Simulation summary

PtCu2Zn3 in P-3m1, no. 164, magnesium atom occupying a zinc lattice site (next to 7 Cu, 1 Pt and 6 Zn), 1 out of 18 / DFT (PBEsol) (remark: doubtful) / density of states N(E) averaged over approximately EF ± 0.4 eV 0.289 states/eV per atom
NaSr4B3N6 in Im-3m, no. 229, neutral boron interstitial, supercell of 28 atoms / r2SCAN meta-GGA / maximum host-atom displacement 0.808 Å
(0 0 1) Ti2NbSi6 surface in C222, no. 21, slab thickness = 13.1 Å / DFT (PBEsol) / density of states N(E) averaged over approximately EF ± 0.2 eV 0.548 states/eV per atom
TbB6 in Pm-3m, no. 221, lanthanum atom occupying a terbium lattice site, 1 out of 4 / r2SCAN meta-GGA (remark: doubtful: the cells may be in different spin or electronic states, so their differences needn't come from the stated change) / ΔE_sub -1.42 eV